Computed values

Q: What does r2SCAN give for an O atom (bonded to 3 In and 1 Ga; 3.47 Å from the defect) at an O vacancy holding two H (charge 0; as two H on metals; the missing O was bonded to 1 In, 1 Ga and 1 Zn; nearest metals Ga at 1.9 Å, Zn at 2.3 Å, In at 2.5 Å, Ga at 2.8 Å and Ga at 3.1 Å) in amorphous InGaZnO₄ (remark: such values missed their lab check; a learned potential made the glass; includes a lasting rearrangement of the glass; the sign means little, as η is near 1)?
A: The ¹⁷O C_Q is -2.29 MHz and the η_Q is 0.93.

Task: estimate the a mean-field microkinetic model on rev-vdW-DF2 (worse than guessing on published processes) result for thermal ALD of Ru on Ru(0001) from Ru(cymene)(tmm), then CH3CH2I, then H2 (doses: 10 Pa for 2 s then 100 Pa for 10 s then 100 Pa for 10 s, with 5 s purges, cymene: p-cymene, tmm: trimethylenemethane) (remark: this model missed its lab check; the model has no sink for the precursor's carbon, so any that stays limits growth; no growth of Ru, with solid C favoured; that may be false, as this functional puts deposition too far uphill; not yet steady).
Answer: net areal density of Ru atoms added per cycle at 100 °C 0.017 atoms/nm² and net areal density of Ru atoms added per cycle at 200 °C 0.00 atoms/nm²

Q: What does r2SCAN+rVV10//rev-vdW-DF2 give for the elementary step CH₃NHCH₂CH* + * → CH₃NHCH₂C* + H* on Ni(111) (remark: the same calculation in rev-vdW-DF2 missed its lab check)?
A: The reaction barrier measured from the adsorbed reactant is 0.50 eV.

Q: What does r2SCAN give for an O atom (bonded to 3 In and 1 Ga; 2.76 Å from the defect) at interstitial H (charge +1; as a hydroxyl; nearest metals Ga at 2.4 Å, Zn at 2.7 Å, In at 2.7 Å, Ga at 2.8 Å and In at 3.0 Å) in amorphous mixed oxide of indium, gallium and zinc in the atomic proportions 1:2:1 (remark: not checked against measurements; a learned potential made the glass; without the cell's charged background, about 0.2 eV higher per unit of positive charge; with the core hole its sign may differ)?
A: The initial-state O 1s binding energy relative to the average for oxygen in the defect-free film is 0.49 eV and the O 1s binding energy shift without final-state effects, relative to the same atom in the absence of the defect is 0.10 eV.

Task: estimate the r2SCAN+rVV10 result for Ru_5/β-Mo₂N(001) (bare surface) (lowest-energy structure found, unreacted with the surface) (remark: this method missed its lab check; rests on an intact structure that is metastable against reacting with the surface; the slab's magnetism may be an artefact).
Answer: energy released per atom when isolated adatoms aggregate into the cluster (positive if exothermic) 0.37 eV, ΔE for detaching one adatom to infinite separation on the surface 0.68 eV and energy to split into supported clusters of 3 and 2 atoms 1.54 eV

Task: estimate the ωB97M-V//ωB97X-D3(BJ) result for gas-phase ZnH⁺ production via e⁻ + ZnH(SH) → ZnH⁺ + SH + 2e⁻ (remark: not checked against measurements).
Answer: thermochemical threshold at 0 K 11.50 eV

Q: What does r2SCAN+rVV10//rev-vdW-DF2 give for Hf(ads) on HfN(100), mixed Hf–N termination (lateral cell area: 1.03 nm²) (remark: not checked against measurements; the program warned about an electronic state)?
A: The average formation energy per adsorbate at a coverage of 1.0 nm⁻², relative to bulk Hf is 2.28 eV.

Task: estimate the r2SCAN+rVV10 result for wurtzite Al₀.₇₅Sc₀.₂₅N alloyed with Y at 8.33% of the cation sites (biaxially strained (-2%) (0001) film, single Al₃₂Sc₁₂Y₄N₄₈ SQS, coherent polarization reversal through the layered hexagonal phase) (remark: not checked against measurements).
Answer: polarisation switching barrier 419.7 meV per formula unit and energy of the switched state relative to the initial state, with the dopant sites unchanged 15.0 meV per formula unit

Task: estimate the r2SCAN result for O-site N in amorphous In-Zn mixed oxide ([In]:[Zn] = 1:2) (charge +1, as N bonded to an O, with O bonded to Zn at 2.08 Å, In at 2.23 Å, In at 2.28 Å, and N bonded to Zn at 2.02 Å, In at 2.12 Å, In at 2.18 Å) (remark: a learned potential made the glass).
Answer: O-N bond length 1.496 Å, highest harmonic frequency from a partial Hessian of the defect atoms only 819 1/cm, Bader partial charge on that oxygen -0.90 e and Bader partial charge on that nitrogen -0.87 e

Task: estimate the r2SCAN result for H segregated at the Σ5 (310)[001] symmetric tilt grain boundary in bcc Mo (0.78 nm² per solute atom) (remark: only its sign was checked against measurements).
Answer: ΔW_sep per solute atom (Rice-Wang), solute at the most stable site of either fracture surface, negative for embrittlement -0.61 eV and ΔW_sep per unit area with the solute on its preferred fracture surface, at the most stable site -0.12 J/m^2

Task: estimate the harmonic transition-state theory on rev-vdW-DF2 result for the reaction Hf(N(CH3)2)* + H* → Hf* + HN(CH3)2* on Si-terminated HfSi(210) (axes b < c < a) (remark: this method missed its lab check on barriers; a lower minimum lies just before the saddle; only an estimate, as no saddle converged).
Answer: log10 of the forward rate constant in site⁻¹ s⁻¹ at 200 °C and unit coverages -2.5, log10 of the forward rate constant in site⁻¹ s⁻¹ at 300 °C and unit coverages 0.2 and log10 of the forward rate constant in site⁻¹ s⁻¹ at 400 °C and unit coverages 2.1

Q: What does HSE06 give for a Si DB with three C nearest neighbours near the interface of SiO₂/4H-SiC, polar faces (0.8 Å into the 4H-SiC from interface 1, the Si face, (0001), of 4H-SiC against SiO2, total charge 0, reaction: Si-H + NH3 → Si-NH2 + H2) (remark: one path at one site in one model; the bonds that change differ from those named; not checked against measurements)?
A: The initial-state energy relative to the isolated neutral passivated site and gas-phase NH₃ is 0.49 eV and the energy of the final state with respect to the neutral passivated site alone and a free NH₃ molecule is 0.67 eV.

Q: What does TASK on r2SCAN geometries give for Si3Ge (P-4m2) with Bi on 0.694% of the Si sites (2.5×10²⁰ cm⁻³) (ordered alloy, periodic array of neutral dopants, site beside 2 Si and 2 Ge, at the undoped r2SCAN lattice, site symmetry mm2, no spin-orbit coupling) (remark: not checked against measurements; another form is close in energy, and other methods may prefer it)?
A: The electron–dopant scattering potential (rms matrix element × cell volume) for states 0.38 Å⁻¹ apart and 0.18 eV from the band edge is 130 eV Å³.

Task: estimate the RPBE on r2SCAN+rVV10 geometries result for one Li atom on free-standing 1L 1H-MoS₂ with a 21.8°-misoriented 5-7 tilt boundary with S-S bonds (remark: the same calculation in r2SCAN+rVV10 missed its lab check).
Answer: E_sheet + E_free atom − E_sheet+atom at the most stable site 2.48 eV, penetration transition-state energy vs. free atom -1.53 eV, energy relative to an adatom on the pristine sheet at its deepest site -1.07 eV and energy relative to an adatom on the pristine sheet at the transition state for passing through -0.12 eV

Q: What does PW6B95-D3(BJ)//ωB97X-D3(BJ) give for gas-phase ligand exchange between SnCl₂ and Si₂H₆ to form SnHCl and SiH₃SiH₂Cl (remark: not checked against measurements; the saddle lies below the separated products)?
A: The activation enthalpy ΔH‡ at 298 K for the singlet pathway from isolated reactants is 64.9 kJ/mol.

Task: estimate the r2SCAN+rVV10//rev-vdW-DF2 result for the reaction CH2C(C)O* + O* → CHC(C)O* + OH* on Rh(211) (remark: not checked against measurements; the slab's lower magnetic state isn't used).
Answer: reaction energy at infinite separation of the adsorbed species -0.05 eV